Calculated properties

Q: What does BSE on r2SCAN give for TlHClF in Ima2, orthorhombic?
A: The linear dichroism of the Cl K edge is 0.10 Mb and the depth of the Cl K edge's first peak under the conduction band by the Bethe-Salpeter equation is -0.3 eV.

Q: What does BSE on r2SCAN give for potassium chloride?
A: The linear dichroism of the Cl K edge is 0.00 Mb and the depth of the Cl K edge's first peak under the conduction band by the Bethe-Salpeter equation is 0.4 eV.

Q: What does BSE on r2SCAN give for TlNa2Cl3 in P-3m1, trigonal?
A: The linear dichroism of the Cl K edge is 0.12 Mb and the depth of the Cl K edge's first peak under the conduction band by the Bethe-Salpeter equation is 1.3 eV.